Calculated properties

## Cr-Co compound CrCo7 (#187)
GGA-PBEsol results
remark: doubtful
DOS within ~0.2 eV of EF: 0.902 states/eV per atom
spin polarization near the Fermi level: -43.81 %
largest local magnetic moment (spin contribution): 1.572 μ_B
spin-orbit-induced magnetic anisotropy energy (positive for an easy axis): -0.009 meV per atom
uniaxial magnetocrystalline anisotropy constant Ku (positive for easy axis): -0.139 MJ/m³
element-resolved orbital moment for the most magnetic element: -0.005 μ_B

## barium lead uranium oxide Ba2PbUO6 (#225)
GGA-PBEsol results
average volume per atom: 17.7 Å³ per atom